Simulation summary

ωB97X-D3(BJ) gives the product complex of the gas-phase ligand exchange Rh(C2H4)2(acac) + AlH3 → RhH(C2H4)2 + AlH2(acac) (singlet; acac: acetylacetonate) a C-Al Mayer bond order (additional bond between the two reactants) of 0.18 and a total Hirshfeld charge on the first reactant's atoms of -0.05 e.